Calculated properties

Calculations on the Cd vacancy at the Te core of the 30° Shockley partial in CdTe (F-43m) (Burgers vector 1/6⟨112⟩, line along ⟨110⟩, glide plane (111), lowest core structure found, one defect per 18.5 Å of line) with DFT-r2SCAN (remark: not checked against measurements) yield a (0/-1) transition level above the bulk valence band maximum for the defect in bulk material of 0.14 eV and a (-1/-2) transition level above the bulk valence band maximum for the defect in bulk material of 0.30 eV.
With transition-state theory on r2SCAN+rVV10, we obtain for a single niobium adatom supported on monolayer SnS2 in the 1T phase (remark: this method missed its lab check on barriers; a lower route may have been missed) a hopping rate per path in the easiest direction at 25 °C of 3.5e-07 s⁻¹, a hopping rate per path in the easiest direction at 100 °C of 0.0027 s⁻¹, a hopping rate per path in the easiest direction at 250 °C of 71 s⁻¹ and a hopping rate per path in the easiest direction at 400 °C of 20000 s⁻¹.